Computed values

We ran r²SCAN+rVV10 on HfNi5Al4 in P4/mmm and found that its ΔHf is -0.60 eV per atom.
When tetragonal Ag5Hf in P4/mmm is calculated with vdW-DF2, the ΔHf is 0.03 eV per atom.
When monoclinic AuAgSr2PSb in Cm is calculated with DFT-PBEsol, the ΔHf is -0.80 eV per atom.
We ran DFT-PBEsol on tetragonal ordered Mo0.5W2.5Co in P-4m2 and found that its ΔHf is 0.12 eV per atom.
We ran rev-vdW-DF2 on triclinic Ag2PbSiS3Se in P1 (remark: doubtful: it includes the strain energy of another functional's geometry) and found that its ΔHf is -0.48 eV per atom.
When cubic Zn4SiGeO8 in F-43m is calculated with DFT-r2SCAN, the ΔHf is -1.93 eV per atom.
We ran DFT-PBEsol on Cs2PtP2 in Cmcm and found that its ΔHf is -0.56 eV per atom.
We ran DFT-r2SCAN on trigonal Be5CaP4 in P-3m1 and found that its ΔHf is -0.49 eV per atom.